[ωB97M-V//ωB97X-D3(BJ)] gaseous AlMe2I, name: iododimethylaluminium: VIE = 9.38 eV, AIE = 8.99 eV
[ωB97M-V//ωB97X-D3(BJ)] gaseous SiMe3(OCH2CF3), name: trimethyl(2,2,2-trifluoroethoxy)silane (remark: not checked against measurements): VIE = 10.17 eV, AIE = 9.41 eV